Calculated properties

r2SCAN+rVV10 run on Pb2Ta2O7 in C2/c, (001) surface finished: specific surface energy = 0.90 J m-2